Ca2AuCuP2 (P-6m2)
functional: DFT (PBEsol)
lowest optical phonon at the zone centre (negative if imaginary): 67.82 cm⁻¹

monoclinic Mg1 Pb1 Sn2 Te4 (P2/m)
functional: DFT (PBEsol)
lowest optical phonon at the zone centre (negative if imaginary): 32.81 cm⁻¹

cubic H1 N1 Zr1 (F-43m)
functional: SevenNet-0 (machine-learned potential)
lowest optical phonon at the zone centre (negative if imaginary): 281.8 cm⁻¹

Re4S3Se5 (P3m1)
functional: r2SCAN+D3(BJ)
remark: doubtful: a missing or small moment may come from starting with too little spin, or none
lowest optical phonon at the zone centre (negative if imaginary): 17.29 cm⁻¹

tetragonal Ga2 S6 Sr3 (I4/mmm)
functional: DFT (r2SCAN)
lowest optical phonon at the zone centre (negative if imaginary): 39.82 cm⁻¹

tetragonal La4 Pd3 Pt3 Sr2 (I4/mmm)
functional: PET-MAD-S 1.6 (machine-learned potential)
lowest optical phonon at the zone centre (negative if imaginary): 26.83 cm⁻¹

tetragonal Ge5 Sn3 (P-4m2), +1.5% biaxial strain in the (110) plane
functional: PET-MAD-S 1.6 (machine-learned potential)
lowest optical phonon at the zone centre (negative if imaginary): 50.06 cm⁻¹

monoclinic Ga2 Na2 O2 S1 Se1 (Pm), +2% biaxial strain in the (001) plane, other dimensions held
functional: DFT (r2SCAN)
lowest optical phonon at the zone centre (negative if imaginary): 77.20 cm⁻¹
mean electronic relative permittivity: 3.692
long-wavelength refractive index (mean over directions): 1.921

tetragonal Cd1 N2 Si1 (I-42d), at 2 GPa
functional: DFT (PBEsol)
lowest optical phonon at the zone centre (negative if imaginary): 126.3 cm⁻¹
mean lattice thermal conductivity at 300 K: 26.94 W/(m K)
lattice thermal conductivity across the c axis at 300 K: 27.90 W/(m K)
lattice thermal conductivity along the c axis at 300 K: 25.02 W/(m K)
mean lattice thermal conductivity at 300 K with a single isotope of each element: 28.77 W/(m K)

orthorhombic Ag1 Al3 Ti2 (Cmmm), -1.5% biaxial strain in the (010) plane
functional: DFT (PBEsol)
lowest optical phonon at the zone centre (negative if imaginary): 120.5 cm⁻¹

trigonal Cs3 Na2 Rb1 Sb2 (P3m1)
functional: SG4
lowest optical phonon at the zone centre (negative if imaginary): 34.90 cm⁻¹

Ga3AlBAs5 (R3m)
functional: DFT (PBEsol)
remark: doubtful: differences from other cells or methods may come from unequal k-meshes, smearings or other settings
lowest optical phonon at the zone centre (negative if imaginary): 45.28 cm⁻¹

orthorhombic Hf4 In1 Mg1 Nb4 (Cmmm)
functional: DFT (PBEsol)
lowest optical phonon at the zone centre (negative if imaginary): 75.09 cm⁻¹

Hg2AsI2 (P-1), at 2 GPa
functional: r2SCAN+D3(BJ)
lowest optical phonon at the zone centre (negative if imaginary): 29.11 cm⁻¹

trigonal Ni1 Sb2 Zn1 (P-3m1)
functional: DFT (PBEsol)
lowest optical phonon at the zone centre (negative if imaginary): 108.5 cm⁻¹
resistivity from phonons at 300 K (in the basal plane): 14.45 μΩ cm
resistivity from phonons at 300 K (along c): 19.82 μΩ cm
electron-phonon coupling constant λ: 0.367
electrons' mean free path at 300 K: 9.611 nm

monoclinic Ca3 O4 Zn1 (Pm)
functional: r2SCAN+D3(BJ)-ATM
lowest optical phonon at the zone centre (negative if imaginary): 62.84 cm⁻¹
mean electronic relative permittivity: 3.455
long-wavelength refractive index (mean over directions): 1.859